DFT results

Within RPBE, hcp Ru (21-31) twin boundary, Nb segregant (one solute atom per 0.93 nm²) (remark: the same calculation in r2SCAN missed its lab check) is found to have a segregation energy from a substitutional site in bulk Ru (negative if bound) (most stable site) of -0.64 eV.